When Ga hopping along O-Ge(for Si⁴⁺)-O in amorphous SiO2, model A (around 76: Si-O-Si 137° and 158°) with charge +1 is calculated with HSE, the form. energy (ref. atom in c-Si and same-charge host) is -2.47 eV.

We ran r²SCAN on P substituting for Ge in the amorphous layer at the Ti0.50(Si,Ge)0.50/Si0.5Ge0.5 interface (site 6, coordinated by 7 Ti, 1 Ge and 1 Si, sample 4) and found that its V_doped − V_undoped is 0.234 Å3, its energy left over after taking out the dopant atom is 0.00086 eV and its absolute residual volume change after dopant removal is 0.19 Å3.

When a Σ13 coincidence site lattice boundary on the (134) plane in copper is calculated with r²SCAN (CP2K, on a learned potential's structure), the area-specific resistance is 0.139 fΩ m².

We ran the mean of r²SCAN and BEEF-vdW on O2 on Pd(111) at an oxygen coverage of 1/2 ML and found that its E_act (O2 diss.) is 1.88 eV, its E_ads(O2, dissociative) is 0.69 eV and its φ of the starting surface before O2 is added is 6.43 eV.

When O2 on a monolayer of Rh on Ru(0001), with oxygen at 3/4 ML is calculated with BEEF-vdW (VASP, free layers: 2, k points: 12, layers: 5), the E_act (O2 diss.) is 1.47 eV, the E_ads(O2, dissociative) is -0.43 eV and the φ of the starting surface before O2 is added is 6.65 eV.

When oxygen diffusion along O–Si⁴⁺–O around site 12 in model B of the Si(001)/SiO2 interface (Si–O–Si bond angles of 138° and 133°) at an applied strain of +2.0% is calculated with HSE06 (VASP, on relaxed structures, arrangements: 6, cutoff ev: 600, fock grid: Normal, force limit: 0.015), the reaction energy ΔE for the diffusion step is -0.470 eV.

When a (10-14) grain boundary in Ru with O in hole 1 and O in hole 3 is calculated with LDA (CP2K, on a learned potential's structure, grid ry: 600, mesh ang: 28, transmission mesh ang: 130), the area-specific resistance is 0.771 fΩ m².

When the B-for-Si substitution at plane 3, site 4 (4-fold coordinated by Si) in a-Ti0.50Si0.50-on-Si contact sample 14 is calculated with r²SCAN (VASP, unrelaxed, cells: 4, k points: 2), the segregation energy ΔE_seg vs. bulk is -0.63 eV and the n-SBH change is 0.318 eV.

We ran BEEF-vdW (VASP, free layers: 2, k points: 12, layers: 4) on O on 2 ML Sc/Zr(0001) and found that its adsorption energy E_ads of O at 1/4 monolayer is -6.14 eV and its O adsorption energy (θ = 1/4 → 1/2 ML) is -6.11 eV.

When Si migration along the Si⁰-Si²⁺-O path at the Si(110)/SiO2 interface (model H, entry 9, Si-Si bond length 2.36 Å, Si-O-Si bond angle 122°) is calculated with HSE06 (CP2K, on relaxed structures, arrangements: 3), the defect formation energy relative to the atom in c-Si is 2.92 eV.

We ran PET-MAD (a learned potential) on the Ru(10-13) GB with C_Ru at the expanded site and found that its average segregation energy per defect is 1.66 eV, its grain boundary formation energy is 1.82 J m-2 and its GB excess volume is 0.936 Å.

We ran r²SCAN (CP2K, on a learned potential's structure, mesh ang: 28, transmission mesh ang: 130) on a Σ13(510) Mo grain boundary with S and O at interstitial sites 1 and 2, respectively, in a 2-fold supercell and found that its area-specific resistance is 0.852 fΩ m².